Computed values

formula; symmetry; system; functional; remark; result
interstitial H in the subsurface of Si-terminated IrSi(011); -; axes b < a < c, the most weakly bound atom of an adsorbed layer of 10.2 H atoms/nm² (8 per cell), with the others left on the surface, most stable site up to 2.15 Å deep; rev-vdW-DF2; -; "H z-coordinate relative to the top atoms of the clean slab (positive towards vacuum) -1.59 Å; shortest d(H–Ir) 1.82 Å; r(H···H) to the closest other H in the layer 2.97 Å; net Bader charge of H -0.04 e"
Mo(110) clean surface; -; reaction MoF6 → MoF5* + F* (dissociative adsorption), in-plane supercell area 1.12 nm²; rev-vdW-DF2//r²SCAN+rVV10; "r2SCAN+rVV10 missed its lab check on barriers; a barrierless path may exist; a higher saddle may lie on the way; a lower path may exist; a structure isn't fully relaxed; other bonds change too; the path was followed in a higher electronic state; the saddle covers only a later part of the step"; "reaction barrier referenced to the starting point of the path 2.48 eV; TS energy vs. separated reactants -2.72 eV; reverse barrier height E_b,rev 2.15 eV"
bare monoclinic ZrO2(-111); -; "surface Zr atom (bonded to 6 O, and to Cl of the adsorbate; 1.2 Å below the adsorbate-free surface's top heavy atom; one of 4 alike) beside the adsorbed product of the step HfCl4 → HfCl3* + Cl*, coverage 0.75 per nm²"; PBEsol ΔSCF on r²SCAN+rVV10 geometries; "its lab check passed, but had no case like this; the product may have lower forms; less sure for a transition metal in a compound"; Zr 3d5/2 BE shift from the substrate signal 0.13 eV
amorphous SiO2 surface with OH at an areal density of 4.1 nm⁻²; -; "C atom (in a molecule with no bond to the surface; bonded to H, 2 C and Co; one of 5 alike) of intact adsorbed CoCp(CO)2, coverage 0.69 × 10¹⁴ cm⁻²"; PBEsol ΔSCF on r²SCAN+rVV10 geometries; "its lab check passed, but had no case like this; one small patch, and a learned potential made the glass; the surface is metastable, as it has a lower form"; C 1s core-electron binding energy (CEBE) from the adsorbate-free substrate's vacuum level on a scale anchored to one measured line 290.37 eV
bond scission of adsorbed SiCl(CH3)2 that gives Si(CH3)2* and Cl* on iridium (111); -; -; r²SCAN+rVV10//rev-vdW-DF2; the same calculation in rev-vdW-DF2 missed its lab check; transition-state energy relative to the adsorbed reactant 0.43 eV
Ti vacancy on Si-terminated C49 TiSi2(021); -; ideal truncation of the bulk crystal; PBEsol + transition-state theory with r²SCAN vibrations; "the same calculation in r2SCAN missed its lab check on pure metals' adatoms; its lowest form is Si vacancy plus Ti vacancy plus Si adatom; a lower path may exist; another, rearranged cut of this plane is lower; this ideal face wouldn't be stable in equilibrium; an unusually large prefactor, for which the harmonic approximation is untested"; "base-10 logarithm of the defect diffusion coefficient (cm²/s) parallel to [100] at 300 °C -22.3; log10 [δ_sD_s (cm³/s)] along [100], 100 °C, stoichiometric compound -52.9; log10 [δ_sD_s (cm³/s)] along [100], 300 °C, stoichiometric compound -37.2; log10 [δ_sD_s (cm³/s)] along [100], 400 °C, stoichiometric compound -32.8"
interstitial hydrogen close to the interface between Al2O3 and Al0.25Ga0.75N(0001); -; depth 2.4 Å in amorphous Al2O3 from interface 1 (Ga-polar (0001) Al0.25Ga0.75N/a-Al2O3), q = +1: bonded to 1 O, q = -1: bonded to 3 Al; TASK; "one site in one model; a metastable level in HSE06; the same calculation in HSE06 missed its lab check"; 0/-1 CTL relative to the Al0.25Ga0.75N VBM 0.84 eV
gaseous HfCl(NH2); -; name: amidochlorohafnium; ωB97M-V//ωB97X-D3(BJ); the spin-orbit correction may lower a closed shell slightly too much; "cation relaxation energy (E_relaxed − E_neutral geometry) -0.39 eV; ΔE_relax (anion, neutral geometry → anion geometry) -0.11 eV"
gas-to-solid reaction forming one Ru(s) from RuF5(g) and 5/2 CH3CH(CH3)OH(g), with 5/2 CH3C(CH3)O(g) and 5 HF(g) as by-products; -; -; ωB97M(2) with measured sublimation enthalpies; the same calculation in ωB97M-V missed its lab check; reaction enthalpy at 298 K -4.03 eV
diamond cubic silicon; No. 227; S substitutional paired with Cl at an interstitial site, charge 0, spin 1/2, about Cs symmetry, nucleus: Si with 3 Si at 2.30 to 2.31 Å, with the most spin; r²SCAN on HSE06 geometries; -; atomic spin population (Voronoi partitioning) 0.427 electrons
vapor-phase conversion of Ru(C6H6) into Ru(SiH2Cl)(C6H6)Cl via SiH2Cl2 oxidative addition; -; -; PW6B95-D3(BJ)//ωB97X-D3(BJ) (ωB97X-V for some structures); the same calculation in ωB97M-V missed its lab check on transition metals' reaction enthalpies; molar reaction enthalpy Δ_rH at T = 298 K -195.5 kJ mol⁻¹
Rh + Bi system (two neutral atoms in free space); -; lowest-lying state found, measured from the free-atom dissociation limit; scalar-relativistic ωB97M-V; "not checked against measurements; lacks spin-orbit coupling, which matters here"; "E_int at R = 1.2 Å 135.2 eV; E_int at R = 1.3 Å 87.76 eV; E_int at R = 1.4 Å 56.59 eV; E_int at R = 1.5 Å 36.01 eV; E_int at R = 1.6 Å 22.22 eV; E_int at R = 1.8 Å 7.131 eV"
[1-100](11-23) STGB of hcp Ti; -; -; RPBE; "the same calculation in r2SCAN missed its lab check; may depend on the cell's size; the boundary is a wide layer"; grain boundary energy 0.683 J/m2
N2⁺ + Ni⁻ ion-pair channel in gas-phase electron–Ni(N2) collisions; -; -; B2GP-PLYP-D3(BJ)//ωB97X-D3(BJ); not checked against measurements; thermochemical reaction threshold ΔE(0 K) 16.04 eV
aqueous conversion of [Cd(C2H4O7P2)(H2O)4]²⁻ (distorted octahedral, singlet, ligand bound by 2 phosphoryl O, protonated at alcohol O) to [Cd(C2H5O7P2)(OH)(H2O)2]²⁻ (trigonal bipyramidal, singlet, ligand bound by 2 phosphoryl O, protonated at alcohol O and phosphoryl O); -; "balanced by liquid water; ligand, in any protonation state: 1-hydroxyethane-1,1-diphosphonate"; PBE0-D3(BJ)/SMD//B3LYP-D4 with no outer waters; not checked against measurements; standard Gibbs free energy change at 25 °C -3.7 kJ mol⁻¹
clean TiN (100) facet; -; methoxytrimethylsilane adsorbed, in-plane cell area 1.16 nm²; r²SCAN+rVV10; not checked against measurements; non-dissociative adsorption energy (negative if bound) -1.03 eV
aluminum; No. 225; pure shear stress on the (111) plane in the [1-10] direction; r2SCAN meta-GGA; "not checked against measurements; in r2SCAN an instability sets in before the peak"; engineering shear strain at peak shear stress 18.6 %
molybdenite (molybdenum disulfide); No. 194; Ta at an interstitial site; r²SCAN+rVV10; -; "nearest-neighbour Ta–S distance, charge state +3 2.45 Å; nearest-neighbour Ta–S distance, charge state +2 2.47 Å"
beta-silicon nitride; No. 176; Si-on-N antisite defect paired with a Ti atom occupying a Si lattice site, charge +3, Cs symmetry, local vibrational mode: the 3rd highest of 4, mostly of atoms other than the defect's Si, in a phonon gap; PBEsol at r²SCAN's lattice; its lab check passed, but had no case like this; harmonic frequency 787 1/cm
hcp ruthenium (10-10) surface beneath a thin melt-quenched layer of TaN; -; coverage 43 atoms/nm², average of 2 configurations, top two substrate layers 0.78 Å apart as cut, 92 Å² surface cell; r2SCAN meta-GGA; a learned potential made the layer; "mean Ru-N nearest-neighbour distance for bonds between added atoms and the substrate 2.27 Å; mean Ru-Ta nearest-neighbour distance for bonds between added atoms and the substrate 2.88 Å"
bond scission of adsorbed CH3O that gives HCHO* and H* on platinum (111); -; -; RPBE//rev-vdW-DF2; not checked against measurements; reaction energy relative to isolated adsorbed species, without coadsorbate interactions -0.31 eV
vanadium trialuminide; No. 139; (211) face, outer planes as cut: Al/Al/V/Al at depths of 0.0/0.4/0.8/1.2 Å, axes: 3.8 × 3.8 × 8.3 Å; r²SCAN+rVV10//rev-vdW-DF2; not checked against measurements; surface energy σ (at mid-range chemical potentials) 2.4 J/m2
a-InGaZnO (In:Ga:Zn = 3:2:1); -; O atom (bonded to 2 In and 1 Ga at 1.84 to 2.12 Å), quenched structure 1, no defects; HSE06 on r²SCAN geometries; "such values missed their lab check; a learned potential made the glass"; ¹⁷O QCC (C_Q) 5.55 MHz
the gas-phase dissociation PH2(OH) → PH2 + OH; -; -; r²SCAN-D4//ωB97X-D3(BJ); not checked against measurements; BDE at 0 K 3.57 eV
aqueous Ge(SiH3)2F-SiH3 + F⁻ reaction (Ge–Si cleavage, SiGe cluster model); -; microsolvated by 3 additional H2O, c(etchant) = 1 mol/L, direct path without an adduct; ωB97M-V/SMD//B3LYP-D4; "this method missed its lab check; ωB97M-V's barriers for Ge and SiGe are far above those from measured etch rates"; "gas-phase electronic contribution to ΔG‡ at 25 °C 16.3 kJ mol⁻¹; contribution of implicit solvation to the free energy of activation at 25 °C 77.0 kJ mol⁻¹; ΔZPE‡ at 25 °C -5.5 kJ mol⁻¹; thermal correction to ΔH‡ at 25 °C (ZPE not included) -1.8 kJ mol⁻¹; entropic barrier −TΔS‡ at 25 °C 60.2 kJ mol⁻¹"
cyclo-C(CH2CH3)CH2CH2CH2CH2 adsorption structure on Ni(111); -; -; rev-vdW-DF2; some starts fell apart, so it may be short-lived; "Bader charge on the adsorbate (net) -0.09 e; ΔWF on adsorption, 0.85 nm² per adsorbate -1.05 eV; upper end of the adsorbate's harmonic vibrational spectrum 3013 1/cm"
vapor-phase conversion of Co(CO)3 into CoHCl(CO)3 via HCl oxidative addition; -; -; PW6B95-D3(BJ)//ωB97X-D3(BJ); "the same calculation in ωB97M-V missed its lab check on transition metals' reaction enthalpies; the path may end in a higher isomer of the product"; molar reaction enthalpy Δ_rH at T = 298 K -56.4 kJ mol⁻¹
bare Cu(111); -; "reaction [CH3O3S]* + Ru(tmm)(CO)3 → [CH3O3S]Ru(tmm)(CO)2* + CO (Ru(tmm)(CO)3 = tricarbonyl(trimethylenemethane)ruthenium) at a full inhibitor layer of methanesulfonic acid (bound by MeSO3H → CH3SO3* + ½ H2; 5.4 per nm²), less one molecule per cell,, 1.48 nm² cell"; r²SCAN+rVV10; "not checked against measurements; the reference layer relaxed to a lower form"; "apparent activation energy relative to the separated reactants 1.21 eV; barrier height measured from the adsorbed state 1.84 eV; ΔE, separated reactants → adsorbed products 0.71 eV; reaction energy to the fully separated products, referenced to the separated reactants 0.97 eV"
Cu_Sc at the Σ5 (210)[001] STGB in L1₂ Al3Sc; -; solute coverage of one atom per 1.12 nm²; RPBE; "not checked against measurements; the solute relaxes over 1 Å off that site"; E_seg at the most stable segregation site, relative to a substitutional site in bulk Al3Sc (negative if bound) -1.01 eV
Zr5Sn3N; No. 193; r2SCAN-optimized geometry; LAK; -; "a-axis ρ₀λ figure of merit in the constant-mean-free-path approximation 32.9 ×10⁻¹⁶ Ω m²; (ρ₀λ)_c, constant mean free path 18.0 ×10⁻¹⁶ Ω m²; ratio λ/⟨σ⟩ of mean free path to direction-averaged conductivity (constant λ) 25.8 ×10⁻¹⁶ Ω m²"
polar o-ZrO2 with 6.25% of the cations replaced by Si; -; (111) film, in-plane biaxial strain -2%, a single quasi-random Zr30Si2O64 configuration; r²SCAN+rVV10; "not checked against measurements; the polar phase is strongly distorted; linear only in small fields"; "mean static dielectric constant at fixed strain 31.6; static dielectric constant perpendicular to the film plane at constant strain 33.6; static k value along the long a-axis at fixed strain 19.3; ε_22^S (static) 30.2; ε_33^S (static, polar axis c) 45.5"
atomic hydrogen on the aluminum/nickel-terminated NiAl(110) surface precovered with chlorine at 7.5 atoms/nm²; -; slab cell with a surface area of 0.94 nm²; rev-vdW-DF2; -; shortest interfacial H–Ni bond, adsorbate H to surface Ni 1.56 Å